Within PBEsol ΔSCF on HSE06 geometries, an O atom (bonded to 2 Si at 1.65 to 1.66 Å with an angle of 149°; 4.1 Å from the defect's centre; 0.2 Å into the Si0.75Ge0.25 from the interface) at interstitial H (charge -1; 0.5 Å into the Si0.75Ge0.25 from the interface) in a stack of SiO2-capped Si0.75Ge0.25(001) pseudomorphically strained to silicon (remark: atoms' shifts narrowly missed their lab check; one small model of the interface; the alloy is an ordered stand-in; includes this model's interface dipole) is found to have a core-level shift (CLS) of O 1s from its mean binding energy inside the pristine (defect-free) amorphous SiO2 of -1.48 eV, an O 1s binding energy shift due to initial-state effects, relative to the line averaged over the interior of the amorphous SiO2 before the defect is introduced of -0.08 eV and a core-hole relaxation contribution to the O 1s chemical shift vs. the defect-free a-SiO2 interior average of -1.40 eV.
polar orthorhombic (Pca21) ZrO2 with Zn on 3.12% of the cation sites and compensating vacancies on 1.56% of the O sites ((111) film at -2% biaxial strain, one quasi-random Zr31ZnO63 cell) was studied in HSE06 on r2SCAN+rVV10 geometries (remark: not checked against measurements), where its calculated energy gap (counting any defect levels) equals 5.07 eV.
a single Ru adatom on the hcp Ru (10-12) surface (most stable termination, unreconstructed) was studied in RPBE (remark: not checked against measurements; uses lower magnetic states in which it wasn't relaxed), where its formation energy E_f, bulk reference equals 0.32 eV.
A Zn atom (bonded to 4 O at 1.93 to 2.05 Å) in amorphous mixed oxide of indium, gallium and zinc in the atomic proportions 4:2:3 (pristine, quenched model 1) was studied in r2SCAN with semicore states (remark: such values missed their lab check; a learned potential made the glass), where its ⁶⁷Zn quadrupolar coupling constant C_Q equals -17.6 MHz.
(Y_Zr, V_O) defect pair at the 180° domain wall parallel to (010) in the polar orthorhombic Pca2₁ phase of ZrO2 (tetragonal mode preserved across the wall, polar layers in registry, q = +1, defect pair at (0, 0, 0) and (-0.25, -0.25, 0.25) in the nonpolar parent cell, 3-fold coordinated O site, one pair per 54 Å² of wall) was studied in LDA on r2SCAN+rVV10 geometries (remark: not checked against measurements; the wall slides freely from some places; uncorrected for its images' field, which can attract the wall), where its defect–wall interaction energy, with attraction counted as positive equals 1.088 eV.
Within ωB97M-V//PBE0-D3(BJ), the gas-phase reaction SeH(CF3) → SeH + CF3 is found to have a bond dissociation energy at 298 K (as an enthalpy) of 268.8 kJ mol⁻¹, a reaction Gibbs energy, ΔrG, at T = 298 K and p = 1 bar of 224 kJ mol⁻¹, a reaction Gibbs energy, ΔrG, at T = 500 K and p = 1 bar of 195 kJ mol⁻¹ and a reaction Gibbs energy, ΔrG, at T = 700 K and p = 1 bar of 165 kJ mol⁻¹.
Within ωB97X-D3(BJ), gaseous SiO2⁺ (doublet, cation of: silicon dioxide) is found to have a min. Si-O distance (centre to ligand) of 1.491 angstrom, a longest center-to-ligand Si–O distance of 1.615 angstrom and an oxygen–silicon–oxygen angle of 180 deg.
A surface Si atom (bonded to 3 Si, and to Si of the adsorbate; 0.3 Å below the adsorbate-free surface's top heavy atom) beside reacted SiH3(NiPr2) (split into C6H16NSi (on Si) and H (on Si)) on bare Si(100) in the p(2×2) buckled-dimer reconstruction (coverage 0.85 × 10¹⁴ cm⁻²) was studied in r2SCAN ΔSCF on r2SCAN+rVV10 geometries (remark: its lab check passed, but had no case like this; other products may be lower), where its Si 2p3/2 core-electron binding energy (CEBE) from the adsorbate-free substrate's vacuum level on a scale anchored to one measured line equals 104.46 eV, its binding energy offset of the silicon 2p3/2 photoemission peak from the substrate's own peak equals 0.22 eV, its Si 2p3/2 initial-state shift vs. the substrate line equals 0.15 eV and its core-hole screening contribution to the Si 2p3/2 BE shift relative to the substrate signal equals 0.07 eV.